We ran DFT-LDA on an ultrathin sheet of scandium bromide [R-3, #148] (number of layers: 1) and found that its EA is 4.58 eV.